compound & case & theory & remark & Fermi contact coupling A_iso of ¹⁷O [MHz] & smallest-magnitude principal value of the ¹⁷O hyperfine tensor [MHz] & ¹⁷O hyperfine tensor eigenvalue of second-largest magnitude [MHz] & ¹⁷O hyperfine principal value (largest in magnitude) [MHz] \\
\hline
low-density a-InGaZnO₄ (ρ = 5.24 g/cm³) & O atom (neighbours Zn at 1.92 Å (which has 4 O), Zn at 1.99 Å (4 O), In at 2.03 Å (4 O), Zn at 2.32 Å (4 O); 3.57 Å from the defect) at an O vacancy holding one H (charge 0; as H on metal; the missing O was bonded to 2 In and 2 Zn; nearest metals In at 1.8 Å, In at 2.2 Å, Zn at 2.3 Å, Zn at 2.5 Å and Ga at 4.0 Å) & HSE06 on r2SCAN geometries & not checked against measurements; a learned potential made the glass; this form is never the stable one in HSE06 & -48.4 & -38.1 & -38.4 & -68.7 \\